DFT results

Ag2Pd14Te9 in I4/m
functional: DFT (r2SCAN)
formation energy from the elements: -0.33 eV per atom

dysprosium phosphide in Fm-3m
functional: r²SCAN+rVV10
volume: 22.5 Å³ per atom

La3RhSe2 in I4/mmm
functional: DFT (r2SCAN)
volume: 28.2 Å³ per atom

(101)-oriented La4O4Se2S surface in Amm2
functional: DFT (r2SCAN)
surface formation energy: 0.69 J/m2